one iron atom on free-standing graphene with a six-atom hole (one ring) whose 6 rim atoms each carry one hydrogen atom (relaxed adsorption geometry) was studied in r2SCAN+rVV10, where its net Bader charge of Fe equals 0.51 e, its Hirshfeld magnetic moment of Fe equals 3.71 μ_B, its total magnetization equals 4 μ_B and its shortest Fe-C distance equals 2.10 Å.